| Crystal | Symmetry | Theory | Remark | Formation energy [eV per atom] |
|---|---|---|---|---|
| W2VSnTe8 | No. 156 | r2SCAN+rVV10 | doubtful | -0.01 |